We ran HSE06 hybrid DFT on an Al-for-Hf substitution paired with a La-for-Hf substitution in ordered Hf<sub>0.5</sub>Zr<sub>0.5</sub>O<sub>2</sub> (#7) (ordered alloy structure) (remark: the host may rearrange around Al_Hf–La_Hf(0)) and found that its transition level above valence band (0/-2) is 1.59 eV and its transition level below conduction band (0/-2) is 3.99 eV.
We ran PBE0 on a Na-for-Ca substitution paired with an O-for-F substitution in fluorite CaF<sub>2</sub> (remark: the host may rearrange around Na_Ca–O_F(0)) and found that its transition level above valence band (0/-1) is 3.38 eV.
We ran r2SCAN meta-GGA on P on a lattice site paired with a Ni interstitial in diamond cubic Si and found that its transition level above valence band (+1/0) is 0.76 eV.
When a Sn-for-Bi substitution in Ta<sub>7</sub>BiO<sub>19</sub> (#188) is calculated with HSE06 hybrid DFT, the transition level above valence band (+1/-1) is 2.48 eV and the transition level below conduction band (+1/-1) is 1.93 eV.